{"formula": "trigonal SnTi3Se6Te2", "sg": "P3m1, trigonal", "case": "at a pressure of 4.5 GPa", "xc": "LAK", "DOS within ~0.4 eV of E_F [states/eV per atom]": 0.378}